DFT results

Calculations on atomic N adsorbed on TiN(111), with a full layer of NH in the places of the next N (surface concentration 1.08E14 cm-2) with vdW-DF2 (remark: an idealized termination; a bond of the surface opens) yield a shortest interfacial N-Ti bond, adsorbate N to substrate Ti of 2.04 Å.